Simulation summary

Q: What does DFT (r2SCAN) give for cubic In₇Bi in Fm3̄m?
A: The closest In–Bi contact distance is 3.38 Å and the dNN(In–In) is 3.38 Å.

Task: estimate the r2SCAN+SOC result for CsLi2Br3 in Pbcn.
Answer: energy separation of the spin-split valence bands 0.00 meV, spin-splitting parameter α of the valence band 0.00 eV Å, spin splitting of the conduction band 0.00 meV and CB spin-splitting coefficient α 0.00 eV Å

Task: estimate the DFT (r2SCAN) result for NdPS4 in I41/acd.
Answer: electron effective mass 2.10 mₑ

Q: What does r2SCAN+rVV10 shifted to the HSE06 gap give for orthorhombic CsTlAg₂I₄ in I222?
A: The a-axis refractive index at 589 nm is 2.31, the refractive index along the b axis at 589 nm is 2.25 and the refractive index along the c axis at 589 nm is 2.16.

Task: estimate the r2SCAN+SOC result for monoclinic NaV₂O₄ in C2/c.
Answer: μ_orb of V (spins ∥ [−0.03 0 1]) -0.026 μ_B and orbital magnetic moment of vanadium with spins along the b axis -0.023 μ_B

Q: What does DFT (r2SCAN) give for tetragonal Mn₃Ni₁₂Ge in P4/mmm?
A: The number of 4p electrons per germanium atom in filled states is 3.2 and the occupied Ge 4p band center relative to the Fermi level is -4.97 eV.

Task: estimate the DFT (r2SCAN) result for hexagonal Hf₃Rh₂IrGa₃ in P6̄2m.
Answer: Hf 5d partial density of states at the Fermi level per eV per Hf atom 0.46, Rh 4d partial density of states at the Fermi level per eV per Rh atom 0.28, Ir 5d partial density of states at the Fermi level per eV per Ir atom 0.39, Ga 4s partial density of states at the Fermi level per eV per Ga atom 0.013 and Ga 4p partial density of states at the Fermi level per eV per Ga atom 0.32

Task: estimate the r2SCAN+U+rVV10 result for rhombohedral PbMnCl₆ in R3̄m.
Answer: electron effective mass 1.70 mₑ

Q: What does DFT (r2SCAN) give for triclinic Pd₈BiAs₂ in P1̄?
A: The density of states at the Fermi energy including spin-orbit interaction is 0.32 per eV per atom.

Q: What does DFT (r2SCAN) give for orthorhombic LaZnGa₂ in Cmcm?
A: The reflectivity at 450 nm is 59 %, the reflectivity at 550 nm is 63 %, the reflectivity at 633 nm is 62 % and the reflectivity at 650 nm is 61 %.

Task: estimate the DFT (r2SCAN) result for rhombohedral CaYMg₁₇ in R3m.
Answer: dNN(Mg–Mg) 2.94 Å, closest Y–Mg contact distance 3.50 Å and closest Ca–Mg contact distance 3.60 Å

Q: What does DFT (r2SCAN) give for orthorhombic Mg₈RhIn₂ in Immm?
A: The volume is 21.1 Å^3/atom.

Q: What does DFT (r2SCAN) give for tetragonal KAuIn₃ in I4mm?
A: The unscreened free-carrier plasma energy ħω_p is 5.44 eV, the unscreened plasma energy (minimum over polarisation directions) is 4.86 eV, the lowest plasmon excitation energy is 9.62 eV, the negative of the ratio of the real to the imaginary part of the permittivity at 633 nm is 0.66, the solar absorptance of an opaque sample is 35 % and the VLT (10 nm film) is 32 %.

Task: estimate the DFT (r2SCAN) result for triclinic Ag₃(AsF₆)F₆ in P1̄.
Answer: average Bader volume of Ag 14.9 Å³, average Bader volume of As 5.0 Å³ and average Bader volume of F 14.6 Å³

Q: What does r2SCAN+U+rVV10 give for orthorhombic CaCoCl₄ in Cmcm?
A: The average QTAIM charge of Ca is 1.61 e, the average QTAIM charge of Co is 1.25 e and the average QTAIM charge of Cl is -0.72 e.

Q: What does DFT (r2SCAN) give for monoclinic ordered KHg₀.₅Zn₁.₅F₆ in C2/m?
A: The μ_Hg is 0.27 μ_B.

Q: What does DFT (r2SCAN) give for Ca2NiAg in Amm2?
A: The number of 3d electrons per nickel atom in filled states is 9.2, the occupied Ni 3d band center relative to the Fermi level is -1.08 eV, the number of 4d electrons per silver atom in filled states is 9.9 and the occupied Ag 4d band center relative to the Fermi level is -5.30 eV.

Task: estimate the DFT (r2SCAN) result for monoclinic NaLi₄AuO₄ in C2/m.
Answer: closest Li–O contact distance 1.90 Å, closest Au–O contact distance 2.04 Å and closest Na–O contact distance 2.22 Å

Q: What does DFT (r2SCAN) give for tetragonal ordered Y₃Mg₀.₅Zn₀.₅ in I4/mmm?
A: The closest Y–Mg contact distance is 3.21 Å, the closest Y–Zn contact distance is 3.21 Å and the dNN(Y–Y) is 3.56 Å.

Task: estimate the r2SCAN+rVV10 result for cubic Cs₂SeBr₆ (cesium hexabromoselenate) in Fm3̄m.
Answer: distance to the convex hull 0.0 meV atom⁻¹, atomisation energy per atom 2.57 eV per atom and crystallographic density Dx 4.50 g/cm^3

Q: What does hybrid DFT (HSE06) give for cubic antiperovskite Ba₃SbN in Pm3̄m?
A: The calculated direct band gap is 0.49 eV, the calculated band-gap energy (incl. SOC) is 0.46 eV and the calculated minimum direct band gap with spin-orbit coupling is 0.46 eV.

Task: estimate the r2SCAN+U result for Mn6(PO4)4·H2O in Cc.
Answer: elastic constant C44 33.9 GPa, elastic constant C55 35.3 GPa, elastic constant C66 28.0 GPa, elastic constant C15 -8.7 GPa, elastic constant C25 1.7 GPa and elastic constant C35 0.6 GPa

Q: What does r2SCAN+U give for tetragonal SrEuMnO₄ in I4mm?
A: The unscreened free-carrier plasma energy ħω_p is 2.54 eV, the unscreened plasma energy (minimum over polarisation directions) is 0.25 eV, the lowest plasmon excitation energy is 12.06 eV, the interband threshold energy Eib is 0.73 eV, the solar absorptance of an opaque sample is 76 % and the VLT (10 nm film) is 87 %.

Q: What does DFT (r2SCAN) give for monoclinic NaRe₂O₂F₆ in C2/m?
A: The λ at the reflectance dip is 630 nm and the reflectance at the dip is 34 %.

Task: estimate the DFT (r2SCAN) result for Ba2RuPdGa6 in R-3m.
Answer: imaginary part of the interband dielectric function at 0.5 eV 61, imaginary part of the interband dielectric function at 0.75 eV 49, imaginary part of the interband dielectric function at 1 eV 28, imaginary part of the interband dielectric function at 1.25 eV 25, imaginary part of the interband dielectric function at 1.5 eV 22 and imaginary part of the interband dielectric function at 2 eV 16

Q: What does r2SCAN+U give for mozartite CaMnSiO₄(OH)?
A: The number of 3d electrons per manganese atom in filled states is 4.9, the manganese 3d band centre (filled states only, valence band top at zero) is -3.87 eV, the number of 1s electrons per hydrogen atom in filled states is 0.3, the hydrogen 1s band centre (filled states only, valence band top at zero) is -8.70 eV, the number of 3p electrons per silicon atom in filled states is 0.9 and the silicon 3p band centre (filled states only, valence band top at zero) is -5.63 eV.

Q: What does DFT (r2SCAN) give for orthorhombic CuAg₂ZnGa in Imm2?
A: The number of 3d electrons per copper atom in filled states is 9.8, the occupied Cu 3d band center relative to the Fermi level is -3.08 eV, the number of 4d electrons per silver atom in filled states is 9.8, the occupied Ag 4d band center relative to the Fermi level is -5.30 eV, the number of 3d electrons per zinc atom in filled states is 10 and the occupied Zn 3d band center relative to the Fermi level is -7.70 eV.

Q: What does r2SCAN+rVV10 shifted to the HSE06 gap give for monoclinic BaGa₂ZrCl₈ in P2/m?
A: The n(0) is 1.97, the electronic contribution to the dielectric constant is 3.88, the 589 nm refractive index is 2.07, the optical birefringence (λ → ∞) is 0.178, the birefringence at 589 nm is 0.269 and the Vd is 11.

Q: What does DFT (r2SCAN) give for La2TaO4Cl3 in Pmmn?
A: The electron effective mass along the a axis is 0.54 mₑ.

Task: estimate the r2SCAN+rVV10 result for CsCuAuBr6 in P1.
Answer: me* (18° from [011]) 10 mₑ, electron effective mass at 18° from the normal to the bc plane 17 mₑ and me* (13° from [011̄]) 27 mₑ

Q: What does DFT (r2SCAN) give for cubic Ta₂Ru₆B in Fm3̄m?
A: The ε′(633 nm) is 21 and the imaginary part of the dielectric constant at a wavelength of 633 nm is 23.

Q: What does DFT (r2SCAN) give for tetragonal CrFe₂Ir in I4/mmm?
A: The average QTAIM charge of Cr is 0.79 e, the average QTAIM charge of Fe is 0.30 e and the average QTAIM charge of Ir is -1.38 e.